Computed values

CuMgScS3 in P21/m was studied in r²SCAN, where its magnitude of CQ(Mg) equals 4.01 MHz, its highest nuclear quadrupole resonance frequency of magnesium equals 1.13 MHz, its EFG tensor eigenvalue Vzz for Sc equals 0.61 ×10²¹ V/m², its ηQ(Sc) equals 0.07, its magnitude of CQ(Sc) equals 3.24 MHz and its highest nuclear quadrupole resonance frequency of scandium equals 0.695 MHz.

Within r²SCAN+rVV10 shifted to the HSE06 gap, Rb2PtI4Cl2 in C2/m is found to have a n (λ = 589 nm, E nearly ⊥ bc) of 2.18, a refractive index at 589 nm at 6° to the c axis of 2.87 and a refractive index along the b axis at 589 nm of 3.10.

Within r²SCAN, Mg4Pd5Al in P4/mmm is found to have a volume of 15.4 Å³/atom.

C6H6Li2O6 in C2/m was studied in r²SCAN+rVV10, where its bulk modulus B equals 40 GPa.

Within r²SCAN, CrCoNi6 in Amm2 (remark: metallic, and in good metals electrons carry most of the heat) is found to have a B/G of 1.93, a longitudinal wave velocity of 6.13 km/s, a transverse elastic wave velocity vt of 3.39 km/s, a mean sound velocity vm of 3.78 km/s, a θ_Debye of 509 K and a minimum lattice thermal conductivity κ_min of 1.5 W/(m·K).

Within r²SCAN+rVV10, Ag2Sn2Te3 in P21/c is found to have a Drude plasma frequency of 0.97 eV, an rms band velocity at the Fermi level of 4.59 ×10⁵ m/s, an interconnect figure of merit ρλ of 247 ×10⁻¹⁶ Ω m², a minimum plasma frequency of 0.81 eV, a largest intraband plasma frequency of 1.10 eV and a ρ × λ (best axis) of 201 ×10⁻¹⁶ Ω m².

Within r²SCAN, Ca5Cu in Pmma is found to have a saturation magnetization of 0.040 T and a spin polarisation P(EF) of 15 %.

Within r²SCAN, InNp2F8 in C2/m is found to have a DOS at the Fermi level (SOC included) of 0.80 per eV per atom.

BaLaPuO6 in P-31c was studied in r²SCAN, where its electron mass m* in the basal (ab) plane equals 14 m_e and its electron effective mass along [001] equals 23 m_e.

TlCoCrCl6 in C2 was studied in r²SCAN+U+rVV10, where its local magnetic moment on Co equals 2.66 Bohr magnetons and its local magnetic moment on Cr equals -2.74 Bohr magnetons.

Ba2AgSn in P21/m was studied in r²SCAN, where its mean imaginary part of the interband dielectric function from 800 to 2500 nm equals 16.

Within r²SCAN, YRuB2 in Pnma is found to have a maximum ρλ over the transport axes of 25.2 ×10⁻¹⁶ Ω m².

Mg4Ag5 in Immm was studied in r²SCAN, where its Fermi-level DOS projected onto Ag 4d orbitals (per eV per Ag atom) equals 0.027.

Within r²SCAN, Au2Zn in Cmcm is found to have an avg. Bader charge (Au) of -0.33 e and an avg. Bader charge (Zn) of 0.65 e.

Within r²SCAN, V3CrIr4 in Cmmm is found to have an electronic density of states at the Fermi level N(EF) of 0.71 per eV per atom.

Within r²SCAN, SrIr2Al5 in Immm is found to have a volume of 19.0 Å³/atom.

Within r²SCAN, La2CeSi2 in P4/mbm is found to have a shortest Si–Si distance of 2.45 Å, a minimum Ce–Si interatomic distance of 3.20 Å and a minimum La–Si interatomic distance of 3.21 Å.

Within r²SCAN+rVV10, BaAgAuBi2 in P21/m is found to have an electronic density of states at the Fermi level N(EF) of 0.37 per eV per atom.

Within r²SCAN, La3Ag2Sn4 in C2/m is found to have a mean imaginary part of the interband dielectric function from 800 to 2500 nm of 25.

Sc3Cu4Ge2Si2 in Immm was studied in r²SCAN, where its reflectance at 450 nm equals 49 %, its reflectance at 550 nm equals 53 %, its reflectance at 633 nm equals 51 % and its reflectance at 650 nm equals 51 %.

Within r²SCAN, Ba2Pt4CuIn3 in P-4m2 is found to have a DOS at the Fermi level (SOC included) of 0.50 per eV per atom.

TmNi2Si2 in I4/mmm was studied in r²SCAN, where its Drude plasma frequency equals 5.11 eV, its rms band velocity at the Fermi level equals 4.77 ×10⁵ m/s, its interconnect figure of merit ρλ equals 9.99 ×10⁻¹⁶ Ω m², its minimum plasma frequency equals 4.62 eV, its largest intraband plasma frequency equals 5.98 eV and its ρ × λ (best axis) equals 7.82 ×10⁻¹⁶ Ω m².

Ta2Cr3Ge in R-3m was studied in r²SCAN, where its real permittivity ε′ at 633 nm equals 2.5 and its Im(ε) at 633 nm equals 30.

Am(SO4)2·4H2O in Fddd was studied in r²SCAN+rVV10, where its avg. Bader charge (Am) equals 2.64 e, its avg. Bader charge (H) equals 0.66 e, its avg. Bader charge (S) equals 4.10 e and its avg. Bader charge (O) equals -1.34 e.

LaTiGe in I4/mmm was studied in r²SCAN, where its EFG tensor eigenvalue Vzz for La equals 1.58 ×10²¹ V/m², its ηQ(La) equals 0.00, its magnitude of CQ(La) equals 7.86 MHz, its highest nuclear quadrupole resonance frequency of lanthanum equals 1.68 MHz, its EFG tensor eigenvalue Vzz for Ti equals 0.91 ×10²¹ V/m² and its ηQ(Ti) equals 0.39.

Within r²SCAN shifted to the HSE06 gap, Zn2In2O5 in P63/mmc is found to have an ordinary-ray index of refraction at a wavelength of 589 nm of 2.10 and a refractive index for 589 nm light polarised parallel to the c-axis of 2.06. When Zn2In2O5 (phase not stated) is measured, the refractive index is 2.4 (film, approximate value).

Within r²SCAN, Y2AgZn7 in P-4m2 is found to have a CIELAB lightness L* of 82, a CIE a* of 6, a CIELAB b* of 18 and a C*ab of 19.

Within HSE, Ag2CrF7 in C2/c is found to have a largest sphere-integrated Cr moment magnitude of 1.72 Bohr magnetons, a largest sphere-integrated Ag moment magnitude of 0.34 Bohr magnetons and a largest sphere-integrated F moment magnitude of 0.16 Bohr magnetons.

NaWF5 in C2/c was studied in r²SCAN+U, where its minimum W–F interatomic distance equals 1.93 Å and its minimum Na–F interatomic distance equals 2.22 Å.

Within r²SCAN, AsIO5 in Cc is found to have an E_f of -0.67 eV atom⁻¹.

NaBaCe2(CO3)4F in P63/mmc was studied in r²SCAN+U, where its volume equals 12.3 Å³/atom.

Within r²SCAN + SOC, K2HfCl8 in C2/m is found to have a valence-band spin splitting of 0.00 meV, a VB spin-splitting coefficient α of 0.00 eV Å, a conduction-band spin splitting Δc of 0.00 meV and a CB spin-splitting coefficient α of 0.00 eV Å.